Simulation summary

crystal; space group; case; experiment; method; formation energy [eV/atom]
tetragonal B2CCo2Th; I4/mmm; -; -; r2SCAN; -0.42
monoclinic As2Te3; P2_1/c; -; As2Te3 (monoclinic, C2/m): formation enthalpy -37.7 kJ/mol (298.15 K); r2SCAN; 0.01
PaNpCo2; P2221; -; -; r2SCAN; -0.07
U3Ir; C2; -; -; r2SCAN; -0.21
trigonal As2LaMg2; P-3m1; -; -; r2SCAN; -1.12
La3Y4Pd2Ag3; P4/mmm; no spin; -; r2SCAN; -0.43
UTc3C; Pm-3m; -; -; PBEsol; -0.18
NaCu2ZnS3; R3m; -; -; r2SCAN; -0.70
rhombohedral C4Mo2ScTi; R-3m; -; -; r2SCAN; -0.48
tetragonal Fe2LiP2; I4/mmm; -; -; PBEsol; -0.68
cubic Ba2O6SmTa; Pn-3; -; -; r2SCAN; -3.41
ZnInN; P4/nmm; -; -; r2SCAN+rVV10; 0.02
hexagonal Ba6Pd2Si; P-62m; -; -; PBEsol; -0.31
trigonal BiGaO6W; P312; -; -; r2SCAN; -1.96
trigonal CaLa2Si2Te2; P-3m1; -; -; r2SCAN; -1.39
trigonal AuMgS3Sc; P3m1; -; -; r2SCAN; -1.47
orthorhombic CsCu2KO2; Amm2; -; -; r2SCAN+rVV10; -1.05
orthorhombic AsPSSn; Pmn2_1; -; -; r2SCAN+rVV10; -0.21
trigonal CIn5Ti2; P-3m1; -; -; r2SCAN; -0.35
orthorhombic AgK2NbO4; Amm2; -; -; r2SCAN+rVV10; -2.10
orthorhombic F2HfK2S2; Pbam; -; -; r2SCAN+rVV10; -2.60
rhombohedral HLi2MgSb; R3m; -; -; r2SCAN; -0.47
trigonal Ba2Sn2Te3; P-3m1; -; -; vdW-DF3-opt2; -1.00
hexagonal SbZr; P6_3/mmc; -; -; r2SCAN+rVV10; -0.80
HfNI; Pmmn; -; -; r2SCAN+rVV10; -1.68
orthorhombic CKN; Imm2; -; CKN (Fm-3m): formation enthalpy -113 kJ/mol (298 K); r2SCAN; -0.38
trigonal H7LuMoSr; P3m1; -; -; r2SCAN; -0.37
orthorhombic Ba2Mg2N4Sn; Ibam; -; -; r2SCAN; -0.62
cubic As3Ga4Ge; P-43m; -; -; r2SCAN; -0.27
AcTe2; P4/nmm; -; -; LDA; -1.44
Hg2Mo2O7; P-1; -; -; r2SCAN; -1.64
NaMo6Se8; R-3; -; -; PBEsol; -0.62